First-principles data

## bimolecular gas-phase abstraction step H + CrO2Cl2 → CrO2Cl + HCl
ωB97X-D3(BJ) results
Hirshfeld charge on the Cr in the first product: 0.77 e
H-Cl distance (new bond in the second product): 1.28 Å
H-Cl Mayer bond order (new bond in the second product): 0.99